DFT results

* amorphous phase of CaMgSi2O6, one He atom, at rest in the lowest-energy site of one cell, centered 2.9 Å from the nearest atom of the pristine glass, shortest contact He–O 2.91 Å: r2SCAN+rVV10 (remark: a learned potential made the glass) net Bader charge of the helium atom -0.01 e, maximum host-atom displacement 0.06 Å, glass strain energy 0.00 eV
* MoOBr4 adsorbed on Si-terminated Mo5Si3(110): rev-vdW-DF2 shortest Mo-Si distance (adsorbate Mo, surface Si) 2.56 Å, shortest bond from adsorbate Mo to surface Mo 3.17 Å, shortest Br-Si distance (adsorbate Br, surface Si) 2.45 Å, shortest Br-Mo distance (adsorbate Br, surface Mo) 2.60 Å, shortest O-Si distance (adsorbate O, surface Si) 1.65 Å, longest intra-adsorbate Mo-Br bond length 2.75 Å
* monoclinic HfO2, vacancy–silicon defect pair (v_O–Si_Hf), O sublattice position coordinated by 3 Hf atoms, mean separation 2.08 Å, total spin magnetization 1 μB (charge state +1), 0 μB (charge state 0), metastable state of the +1 defect: HISS (remark: one charge is never the lowest (negative U); such barriers missed their lab check, and real ones can be far lower) Eb,n (classical, CC diagram, q = +1 before capture) 0.15 eV, Marcus barrier for electron capture in charge state +1 0.12 eV
* CH2CC(O)O/Ir(100) adsorption system: rev-vdW-DF2 (remark: this method missed its lab check) formation energy w.r.t. CH4(g) + H2O(g) + H2(g) 3.13 eV
* rhombohedral LaAlO3 (R-3c), Cu on Al's site, net spin 2 μB at charge 0 and 1 μB at charge -1: HISS + one-dimensional multiphonon theory with HSE06 coupling (remark: other routes probably dominate; such values missed their lab check badly, and real capture can be far faster) direct multiphonon-emission cross section for valence-band hole capture at 300 K, q = -1 7.9e-18 cm²
* CH3OH adsorbed on Mo(321) with an F precoverage of 10.8 nm⁻², in-plane cell area 1.11 nm²: r2SCAN+rVV10//rev-vdW-DF2 (remark: the same calculation in rev-vdW-DF2 missed its lab check on clean surfaces) energy of adsorption (negative = exothermic) -0.73 eV, change in adsorption energy relative to the clean surface (positive = weaker binding) 0.46 eV
* Al(CH3)2ClI adsorbed on Al/Cu-terminated η2-CuAl(001) (axes b < c < a): rev-vdW-DF2 shortest Cl-Al distance (adsorbate Cl, surface Al) 2.38 Å, shortest I-Al distance (adsorbate I, surface Al) 2.79 Å, longest intra-adsorbate Al-C bond length 1.96 Å, intra-adsorbate Al–Cl bond length 2.32 Å, intra-adsorbate Al–I bond length 2.73 Å
* interstitial oxygen in amorphous indium zinc oxide (In:Zn = 1:3), at a site where it rests at charge 0 as a peroxide ion, with O bonded to Zn at 2.01 Å, Zn at 2.09 Å, In at 2.21 Å, and O bonded to Zn at 1.97 Å, In at 2.15 Å: DD-PBE0 (remark: a learned potential made the glass; not checked against measurements, and a related check on crystals missed; a single hole may be bound too weakly; one site in one model) (0/-1) acceptor level below the conduction band 0.24 eV, (-1/-2) double acceptor level below the conduction band 1.29 eV, acceptor ionization energy (0/-1) 2.61 eV, (-1/-2) double acceptor level above the valence band 1.56 eV
* Si-O scission by HF(aq) + H3O⁺(aq) in SiF3-OZr(OH)3 (Zr silicate cluster), 3 more waters included explicitly, 1 mol dm⁻³ etchant with its components already associated, proceeds associatively: r2SCAN-D4/SMD//B3LYP-D4 (remark: this method missed its lab check; the metal has fewer neighbors than in many solids, so may react far more easily than its film; the metal may hold too few waters; forms with a further bridge, which can be much lower, were left out) largest free energy barrier at 25 °C measured from the reactants or any preceding minimum 40.7 kJ mol⁻¹, per-bond log10 TST rate (rate in s⁻¹) for 1 M preassociated etchant at T = 25 °C 5.7
* bare (0001)-oriented cobalt surface, surface Co atom (bonded to 9 Co, and to O of the adsorbate; 0.2 Å above the adsorbate-free surface's top heavy atom) beside intact adsorbed MeSO3H, adsorbate coverage of 1.19 per nm²: PBEsol ΔSCF on r2SCAN+rVV10 geometries (remark: its lab check passed, but had no case like this; its calibration, in a metal, may not carry over; at best metastable, as a reacted form is lower; about the mean of a spin-split line) Co 2p3/2 binding energy (referenced to the Fermi level, calibrated to one measured line) 778.19 eV
* Al2O3(1-102) (α phase, clean surface), surface Al atom (bonded to 5 O, and to O of the adsorbate; 0.1 Å below the adsorbate-free surface's top heavy atom; one of 2 alike) beside intact adsorbed acetic acid, adsorbate coverage of 0.82 per nm²: r2SCAN ΔSCF on r2SCAN+rVV10 geometries (remark: its calibration, in a metal, may not carry over; at best metastable, as a reacted form is lower) EB(Al 2p3/2) (adsorbate-free surface E_vac = 0, calibrated to one experimental line) 79.16 eV
* hydroxylated hexagonal La2O3(0001) (10.0 OH/nm²), C atom (in C3H8AlO2; bonded to 3 H and C; one of 2 alike) of the adsorbed product of the step O-AlMe(OiPr)* + H2O → O-Al(OH)(OiPr)* + CH4 (earlier: AlMe2(OiPr) monomer binds at O-H and loses Me as CH4), adsorbate coverage of 0.83 per nm²: r2SCAN on r2SCAN+rVV10 geometries (remark: one of several forms of this termination; the surface is metastable, as it has a lower form; the product may have lower forms) Q_Bader of C (ground state) -0.01 e